Calculated properties

[r2SCAN+U] Rb₂NaNiF₆ [No. 139]: electron DOS effective mass = 5.0 m_0, 300 K effective density of conduction-band states NC = 2.8e+20 cm^-3, effective mass of holes = 8.6 m_0, m*_DOS,h = 5.8 m_0, 300 K effective density of valence-band states NV = 3.5e+20 cm^-3
[r2SCAN+rVV10] La₇ReCl₁₂ [No. 148]: electron DOS effective mass = 6.8 m_0, 300 K effective density of conduction-band states NC = 4.4e+20 cm^-3, spacing of the two lowest conduction bands in the spin channel of the CBM = 0.04 eV, effective mass of holes = 3.8 m_0, m*_DOS,h = 5.1 m_0, 300 K effective density of valence-band states NV = 2.9e+20 cm^-3
[r2SCAN+U+rVV10] Rb₂Fe₂Br₇ [No. 1]: electron DOS effective mass = 16 m_0, 300 K effective density of conduction-band states NC = 1.7e+21 cm^-3, spacing of the two lowest conduction bands in the spin channel of the CBM = 0.04 eV, m*_DOS,h = 15 m_0, 300 K effective density of valence-band states NV = 1.5e+21 cm^-3, E(VB) − E(VB−1) in the spin channel of the valence-band maximum = 0.53 eV
[r²SCAN] KLiCuF₆ [No. 12]: electron DOS effective mass = 9.8 m_0, 300 K effective density of conduction-band states NC = 7.7e+20 cm^-3, spacing of the two lowest conduction bands in the spin channel of the CBM = 0.11 eV, effective mass of holes = 31 m_0, m*_DOS,h = 20 m_0, 300 K effective density of valence-band states NV = 2.3e+21 cm^-3
[r2SCAN+U] MnPdF6 [R-3]: electron DOS effective mass = 13 m_0, 300 K effective density of conduction-band states NC = 1.1e+21 cm^-3, spacing of the two lowest conduction bands in the spin channel of the CBM = 0.02 eV, effective mass of holes = 8.5 m_0, m*_DOS,h = 12 m_0, 300 K effective density of valence-band states NV = 1e+21 cm^-3
[r2SCAN+U+rVV10] LiFe₂Br₈ [No. 2]: electron DOS effective mass = 13 m_0, 300 K effective density of conduction-band states NC = 1.1e+21 cm^-3, spacing of the two lowest conduction bands in the spin channel of the CBM = 1.34 eV, effective mass of holes = 5.2 m_0, m*_DOS,h = 7.8 m_0, 300 K effective density of valence-band states NV = 5.5e+20 cm^-3
[r²SCAN] Ba6Sn2P [P21/c]: electron DOS effective mass = 1.4 m_0, 300 K effective density of conduction-band states NC = 4e+19 cm^-3, spacing of the two lowest conduction bands in the spin channel of the CBM = 0.07 eV, effective mass of holes = 3.1 m_0, m*_DOS,h = 4.3 m_0, 300 K effective density of valence-band states NV = 2.2e+20 cm^-3
[r2SCAN+rVV10] Ca₅BiP₂ [No. 140]: electron DOS effective mass = 0.61 m_0, 300 K effective density of conduction-band states NC = 1.2e+19 cm^-3, spacing of the two lowest conduction bands in the spin channel of the CBM = 0.29 eV, effective mass of holes = 1.5 m_0, m*_DOS,h = 1.9 m_0, 300 K effective density of valence-band states NV = 6.7e+19 cm^-3
[r²SCAN] Heusler Fe₂CrSi: electron DOS effective mass = 8.9 m_0, 300 K effective density of conduction-band states NC = 6.7e+20 cm^-3, spacing of the two lowest conduction bands in the spin channel of the CBM = 0.23 eV, effective mass of holes = 3.0 m_0, m*_DOS,h = 6.3 m_0, 300 K effective density of valence-band states NV = 3.9e+20 cm^-3